Calculated properties

corundum-type chromium sesquioxide / r2SCAN0 / net magnetic moment: 0.0 μB/atom
C2/c iron(II) metasilicate clinopyroxene, AFM, alternating (001) planes / PBEsol / net magnetic moment: 0.0 μB/atom